Computed values

trirutile-type Ta<sub>2</sub>NiO<sub>6</sub>, In<sub>Ta</sub> defect, sublattice concentration 1/8; r²SCAN; cell length a: 4.715 Å; c-axis lattice parameter: 9.089 Å; ⟨d<sub>NN</sub>⟩ (dopant site, 6-fold coordination): 2.139 Å; ΔV/V (per-atom volumes): -0.493 %
ilmenite-type SnZnO<sub>3</sub>, Te<sub>Sn</sub> defect, sublattice concentration 1/8; HSE; cell length a: 5.334 Å; c-axis lattice parameter: 14.09 Å; ⟨d<sub>NN</sub>⟩ (dopant site, 6-fold coordination): 2.154 Å; ΔV/V (per-atom volumes): 1.363 %